DFT results

Crystal & Functional & Remark & 0 K thermochemical limit for the reaction [eV] \\
\hline
gas-phase dissociative electron attachment e⁻ + TiCpF2 → TiCpF + F⁻ & B2GP-PLYP-D3(BJ)//ωB97X-D3(BJ) & not checked against measurements & 2.78 \\
gas-phase dissociative ionization e⁻ + TiCl2(OEt) → TiCl(OEt) + Cl⁺ + 2 e⁻ & B2GP-PLYP-D3(BJ)//ωB97X-D3(BJ) & not checked against measurements & 17.62 \\